First-principles data

When the V_N–Sn_Ga complex in gallium nitride (GaN) (spin-1/2 center with charge +1 and roughly C1 symmetry) is calculated with HSE, the net spin on all the Ga atoms is 0.51 electrons, the net spin on all the N atoms is 0.36 electrons and the net spin on all the Sn atoms is 0.12 electrons.
When the Zn_Ga–Ge_Ga complex in beta-gallium oxide [C2/m] (defect charge +1, S = 1/2, Ga positions (4 × O, d_avg = 1.84 Å) and (4 × O, d_avg = 1.84 Å), ~C1 point symmetry) is calculated with HSE, the net spin on all the Ga atoms is -0.02 electrons, the net spin on all the Ge atoms is 0.00 electrons, the net spin on all the O atoms is 1.02 electrons and the net spin on all the Zn atoms is 0.00 electrons.